Calculated properties

Crystal & System & Method & Remark & Apparent reaction barrier measured from the isolated neutral dangling bond and gaseous HCl [eV] \\
\hline
an As dangling bond (backed by three Ga) near the interface of HfO2 on GaAs(110) & 1.2 Å into the GaAs from interface 2, the lower (110) face of GaAs against HfO2, total charge 0, reaction: among the atoms of As• + HCl, a step that breaks As-H, Hf-Cl and Hf-Cl and forms As-Cl, Hf-H and Hf-H & LC-ωPBE & one path at one site in one model; a more direct path may be much lower; not checked against measurements & 2.44 \\